Computed values

Ge(OH)3-OSiH3 + F⁻(aq) (Ge–O cleavage, SiGe oxide cluster model), 1 further explicit water, etchant at 1 mol/L, associative path
functional: ωB97M-V/C-PCM//B3LYP-D4
remark: this method missed its lab check; with so few waters the barrier may be far off
maximum Gibbs energy rise from the reactants or any minimum to a later transition state at 25 °C: 54.0 kJ/mol
per-bond log10 TST rate (rate in s⁻¹) for 1 M etchant at T = 25 °C: 3.3

aqueous scission of the silicon–oxygen bond in Si(OSiH3)2F-OSiH3 (a molecular model for SiO2) by H3PO4 in the presence of H3O⁺, associative route in 1 M pre-associated etchant with 3 extra explicit solvent waters
functional: ωB97M-V/SMD//B3LYP-D4
remark: this method missed its lab check
maximum Gibbs energy rise from the reactants or any minimum to a later transition state at 25 °C: 69.0 kJ/mol
log10 of the pseudo-first-order Eyring rate constant per bond in s⁻¹ at 25 °C and 1 mol/L preassociated etchant: 0.7

hydrolysis of Si(CH2SiH3)(OH)2–NHSiH3 (a cluster mimicking SiCN) at the Si–N bond promoted by NH3(aq), plus 3 explicit H2O, etchant conc. 1 M, proceeding associatively on a path other than the lowest found
functional: r²SCAN-D4/SMD//B3LYP-D4
remark: this method missed its lab check; ωB97M-V's Si-N barriers are far below those from measured etch rates
maximum Gibbs energy rise from the reactants or any minimum to a later transition state at 25 °C: 77.6 kJ/mol

aqueous scission of the silicon–nitrogen bond in SiF3-NHCH3 (a molecular model for SiCN) by HF in the presence of H3O⁺, associative route in 1 M pre-associated etchant with 3 extra explicit solvent waters
functional: r²SCAN-D4/SMD//B3LYP-D4
remark: this method missed its lab check; ωB97M-V's Si-N barriers are far below those from measured etch rates
maximum Gibbs energy rise from the reactants or any minimum to a later transition state at 25 °C: 74.2 kJ/mol
log10 of the pseudo-first-order Eyring rate constant per bond in s⁻¹ at 25 °C and 1 mol/L preassociated etchant: -0.2

F⁻-induced Si–N bond scission in Si(NH2)2(OH)-NHSiH3 (a cluster representing silicon nitride) in water, plus 2 explicit H2O, etchant conc. 1 M, proceeding associatively on a path other than the lowest found
functional: ωB97M-V/C-PCM//B3LYP-D4
remark: this method missed its lab check; ωB97M-V's Si-N barriers are far below those from measured etch rates
maximum Gibbs energy rise from the reactants or any minimum to a later transition state at 25 °C: 67.6 kJ/mol

aqueous Ga-P scission with H3PO4 as the etching species (Ga(OH)2(H2O)-PH2 cluster for GaP), 1 M etchant, 4 more waters treated explicitly, bond from the metal to the incoming group forms first
functional: PBE0-D3(BJ)/SMD//B3LYP-D4
remark: this method missed its lab check; the metal has fewer neighbors than in many solids, so may react far more easily than its film; the metal may hold too few waters; ωB97M-V's barriers on metals are below measured ones
maximum Gibbs energy rise from the reactants or any minimum to a later transition state at 25 °C: 62.3 kJ/mol
per-bond log10 TST rate (rate in s⁻¹) for 1 M etchant at T = 25 °C: 1.9

the aqueous oxidation of the Si-Ge bond of SiH2(GeH3)-GeH3 (a cluster model of SiGe) by H2O2, 2 further explicit waters, etchant at 1 mol/L, an alternative to the lowest path found, one-step oxidation
functional: ωB97M-V/SMD//B3LYP-D4
remark: this method missed its lab check; ωB97M-V's barriers for Ge and SiGe are far above those from measured etch rates
maximum Gibbs energy rise from the reactants or any minimum to a later transition state at 25 °C: 139.7 kJ/mol

Ge-O bond breaking by acid hydrolysis (H3O⁺, aqueous) in the Ge(OH)3-OGe(OH)3 cluster model of GeO2, plus 6 explicit H2O, etchant conc. 1 M, proceeding associatively on a path other than the lowest found
functional: PBE0-D3(BJ)/SMD//B3LYP-D4
remark: this method missed its lab check; probably too high, as the hydronium must stay beside the bond
maximum Gibbs energy rise from the reactants or any minimum to a later transition state at 25 °C: 62.2 kJ/mol